cubic MgInGa [F-43m] / r2SCAN / average Bader volume of Mg: 7.6 Å³ / average Bader volume of In: 29.9 Å³ / average Bader volume of Ga: 30.2 Å³
monoclinic C4H8O2S2 [P21/c] / r²SCAN+rVV10 shifted to the HSE06 gap / direct absorption onset at α = 1 μm⁻¹: 5.94 eV / theoretical absorption onset relative to the band gap: 0.24 eV / direct absorption onset at α = 10 μm⁻¹: 6.26 eV / α_direct at λ = 589 nm: 0.00 per μm / photovoltaic efficiency limit of a 0.5 μm film from direct optical transitions: 0.0 %
orthorhombic Hf6NbAl5 [Cmmm] / r2SCAN / formation energy from the elements: -0.3 eV per atom
Cu2FeAlO4 [P-3m1] / HSE06 / highest Fe on-site moment magnitude within atom-centered spheres: 4.01 μB / highest O on-site moment magnitude within atom-centered spheres: 0.28 μB
orthorhombic Ho6Ni2Ga [Immm] / r2SCAN / ρλ product along the least favorable axis: 40.2 ×10⁻¹⁶ Ω m²
orthorhombic TlCdMoF7 [Cmcm] / r²SCAN+U / average partial charge on thallium by Bader partitioning: 0.93 e / average partial charge on cadmium by Bader partitioning: 1.57 e / average partial charge on molybdenum by Bader partitioning: 2.63 e / average partial charge on fluorine by Bader partitioning: -0.73 e
orthorhombic TiPt2Zn2 [Cmmm] / r2SCAN / bare conduction-electron plasma energy E_p: 5.33 eV / smallest eigenvalue of the unscreened plasma frequency tensor: 3.55 eV / lowest plasmon frequency: 13.38 eV / plasmonic FOM (−Re ε/Im ε) at 633 nm: 0.17 / fraction of incident sunlight absorbed by an opaque specimen: 42 % / visible light transmittance of a 10 nm film: 32 %
monoclinic NaUBrCl4 [C2/m] / r²SCAN+U / average partial charge on sodium by Bader partitioning: 0.90 e / average partial charge on uranium by Bader partitioning: 2.40 e / average partial charge on bromine by Bader partitioning: -0.60 e / average partial charge on chlorine by Bader partitioning: -0.67 e